At the r²SCAN level, TiTa$_{2}$Nb$_{2}$ (C2/m) shows an ε$_{2}$^inter(3 eV) of 17 and an ε$_{2}$^inter(5 eV) of 17.

At the r²SCAN level, AuZr3N (Pm-3m) shows an ε$_{2}$^inter(3 eV) of 12 and an ε$_{2}$^inter(5 eV) of 7.2.

At the r²SCAN level, Sr$_{2}$Ir$_{2}$Al (Immm) shows an ε$_{2}$^inter(0.5 eV) of 33, an ε$_{2}$^inter(0.75 eV) of 19, an ε$_{2}$^inter(1 eV) of 16, an ε$_{2}$^inter(1.25 eV) of 17, an ε$_{2}$^inter(1.5 eV) of 13 and an ε$_{2}$^inter(2 eV) of 15.

According to r²SCAN, Ba$_{2}$Al$_{7}$Sn (P$\bar{4}$m2) has an ε$_{2}$^inter(0.5 eV) of 22, an ε$_{2}$^inter(0.75 eV) of 26, an ε$_{2}$^inter(1 eV) of 25, an ε$_{2}$^inter(1.25 eV) of 25, an ε$_{2}$^inter(1.5 eV) of 27 and an ε$_{2}$^inter(2 eV) of 30.

At the r²SCAN level, MgAg7In2Sn2 (I4/mmm) shows an ε$_{2}$^inter(0.5 eV) of 133, an ε$_{2}$^inter(0.75 eV) of 112, an ε$_{2}$^inter(1 eV) of 71, an ε$_{2}$^inter(1.25 eV) of 40, an ε$_{2}$^inter(1.5 eV) of 25 and an ε$_{2}$^inter(2 eV) of 14.

At the r²SCAN level, MoRu6Al5 (Cmmm) shows an ε$_{2}$^inter(0.5 eV) of 47, an ε$_{2}$^inter(0.75 eV) of 25, an ε$_{2}$^inter(1 eV) of 17, an ε$_{2}$^inter(1.25 eV) of 13, an ε$_{2}$^inter(1.5 eV) of 12 and an ε$_{2}$^inter(2 eV) of 18.

According to r²SCAN, Th2TlH4 (I4/mcm) has an ε$_{2}$^inter(0.5 eV) of 21, an ε$_{2}$^inter(0.75 eV) of 20, an ε$_{2}$^inter(1 eV) of 20, an ε$_{2}$^inter(1.25 eV) of 22, an ε$_{2}$^inter(1.5 eV) of 25 and an ε$_{2}$^inter(2 eV) of 21.

According to r²SCAN, BaPtZn$_{2}$ (R3m) has an ε$_{2}$^inter(3 eV) of 5.7 and an ε$_{2}$^inter(5 eV) of 3.8.

At the r²SCAN level, La$_{3}$AuGa$_{2}$ (P4/mmm) shows an ε$_{2}$^inter(3 eV) of 8.6 and an ε$_{2}$^inter(5 eV) of 7.3.

According to r²SCAN, Mg$_{3}$InAl (Pnma) has an ε$_{2}$^inter(0.5 eV) of 131, an ε$_{2}$^inter(0.75 eV) of 77, an ε$_{2}$^inter(1 eV) of 63, an ε$_{2}$^inter(1.25 eV) of 56, an ε$_{2}$^inter(1.5 eV) of 47 and an ε$_{2}$^inter(2 eV) of 20.

At the r²SCAN+U level, YCu$_{3}$Ni$_{4}$O$_{12}$ (Im$\bar{3}$) shows an ε$_{2}$^inter(0.5 eV) of 29, an ε$_{2}$^inter(0.75 eV) of 14, an ε$_{2}$^inter(1 eV) of 14, an ε$_{2}$^inter(1.25 eV) of 11, an ε$_{2}$^inter(1.5 eV) of 9.1 and an ε$_{2}$^inter(2 eV) of 7.3.

According to r²SCAN, BaLaPt8B2 (P6/mmm) has an ε$_{2}$^inter(0.5 eV) of 50, an ε$_{2}$^inter(0.75 eV) of 39, an ε$_{2}$^inter(1 eV) of 37, an ε$_{2}$^inter(1.25 eV) of 35, an ε$_{2}$^inter(1.5 eV) of 24 and an ε$_{2}$^inter(2 eV) of 21.